Simulation summary

* trigonal Ge3Si3N8 in P3, trigonal: MACE-MPA-0 (machine-learned potential) C44 97.54 GPa, Hill-averaged Poisson ratio 0.266, HV (empirical estimate) 15.58 GPa